DFT results

a 3-atom Sn cluster on bare β-Mo2N(001) (lowest-energy 2D structure, lying flat) was studied in GGA-PBEsol, where its shortest Sn-Sn distance within the cluster equals 3.09 Å, its shortest distance to a surface N atom equals 2.37 Å, its net Bader charge on the cluster equals -0.03 e, its net Hirshfeld spin moment on the cluster equals 0.0 μB and its adhesion energy against the free cluster frozen in this shape (positive if bound) equals 8.29 eV.